{"formula": "MgCdZn6S8", "sg": "#111", "case": "neutral point defect v_S (next to 1 Mg and 3 Zn), supercell size: 32 atoms, reference: pure elements", "xc": "r2SCAN", "formation energy [eV]": 4.16}
{"formula": "Ta2CoAl3", "sg": "#194", "case": "neutral point defect v_Co, supercell size: 36 atoms, reference: pure elements", "xc": "r2SCAN+rVV10", "formation energy [eV]": 2.18}